Compound; Space group; Case; Functional; Remark; Work function φ [eV]; measured
BiHfMg; -; slab cut parallel to the (100) plane, approximately 11 Å in thickness, {110}-oriented with respect to the parent tetragonal axes; HISS; -; 4.04; -
tetragonal Hf3Pd2Ru; P4/mmm, No. 123; (110) surface, 6.8 Å slab; r2SCAN meta-GGA; -; 4.03; -
IrRh4In5; P4/mmm; (101) surface, 12.2 Å film; HSE06 hybrid DFT; -; 3.76; -
tetragonal CaGePd2Si; I4mm, No. 107; (100) surface, 6.3 Å slab; HSE06 hybrid DFT; -; 3.87; -
hexagonal Cu6InSn; P-6m2, No. 187; (11-20) surface, 13.6 Å slab; GGA-PBEsol; -; 4.45; -
tetragonal Pt8Ta; I4/mmm, No. 139; (001) surface, 5.9 Å slab; r2SCAN+SOC; -; 5.33; -
cubic BaCd; Pm-3m, No. 221; (110) surface, 5.9 Å slab; TASK; -; 1.96; -
orthorhombic Ag2Au3In; Pmmn, No. 59; (100) surface, 7.2 Å slab; GGA-PBEsol; -; 4.82; -
tetragonal As2Ta; I4/mmm, No. 139; (110) surface, 9.6 Å slab; optB88-vdW; -; 4.47; -
RhSn4; Ccce; (110) surface, 5.5 Å film; r2SCAN meta-GGA; -; 4.47; -
C54 TiSi2; Fddd; (110) surface, 6.2 Å film; HSE06 hybrid DFT; -; 4.92; TiSi2 (Fddd): work function = 3.95 eV
monoclinic Cu2O8Ru3; C2/m, No. 12; (100) surface, 4.7 Å slab; r2SCAN+rVV10; doubtful; 5.41; -
tetragonal Ge2Nb3; P4/mbm, No. 127; (100) surface, 6.8 Å slab; r2SCAN meta-GGA; -; 4.28; -
monoclinic CoGe4NiRu2; Cm, No. 8; (010) surface, 7.5 Å slab; vdW-DF-cx; -; 4.61; -
tetragonal CoIr2Ru; P4/mmm, No. 123; (110) surface, 3.8 Å slab; HSE06 hybrid DFT; doubtful; 5.04; -
trigonal AlCoRhRu; P3m1, No. 156; (11-20) surface, 6.8 Å slab; DFT-LDA; -; 4.68; -
tetragonal AgCuGa4; P4/mmm, No. 123; (101) surface, 13.7 Å slab; r2SCAN meta-GGA; doubtful: the cells may differ in a second way, such as a distortion that only some of them made, so their differences needn't come from the stated change; 4.32; -
tetragonal Mg4Sr; I4/m, No. 87; (110) surface, 15.2 Å slab; HSE06 hybrid DFT; -; 3.71; -
monoclinic CeRuSn; C2/m, No. 12; (010) surface, 9.5 Å slab; HSE06 hybrid DFT; -; 3.87; -
monoclinic BiCa2Pd2; C2/c, No. 15; (010) surface, 11.3 Å slab; r2SCAN meta-GGA; -; 3.54; -
orthorhombic InMgNi; Pnma, No. 62; (010) surface, 10.7 Å slab; HSE03; -; 3.91; -
Zr3Pd5; P4/mmm; (110) surface, 7.3 Å film; r2SCAN meta-GGA; -; 4.06; -
orthorhombic BaNiSi; Cmce, No. 64; (001) surface, 15.0 Å slab; r2SCAN meta-GGA; -; 3.76; -
tetragonal BCaRu; P4/nmm, No. 129; (101) surface, 10.6 Å slab; r2SCAN meta-GGA; -; 3.89; -
MnNb2S6; -; neutral missing sulfur atom (site 1 of 3) in a sheet, 27-atom host supercell; r2SCAN meta-GGA; not the ground state; 5.48; -
Co3Ni2Pt; -; slab cut parallel to the (001) plane, approx. thickness 10 Å, Cu instead of the outermost Co; HISS; doubtful: the run may have ended in a false, metastable or unconverged electronic or spin state; 4.12; -
monoclinic Au6Hf2Ru; C2/m, No. 12; (001) surface, 12.4 Å slab; r2SCAN meta-GGA; -; 4.62; -
CsRbAuP; Ama2; (010) surface, 7.6 Å film; GGA-PBEsol; -; 1.68; -
Ca2PtAu; P21/m; (010) surface, 8.8 Å film; GGA-PBEsol; -; 3.14; -
tetragonal Co4Sb2Sc; P42/mnm, No. 136; (100) surface, 3.6 Å slab; r2SCAN meta-GGA; -; 4.28; -
L12 TaRh3; Pm-3m; (111) surface, 6.7 Å film; optPBE-vdW; -; 5.20; -
orthorhombic S2Sc3Se; Immm, No. 71; (001) surface, 16.7 Å slab; GGA-PBEsol; -; 3.07; -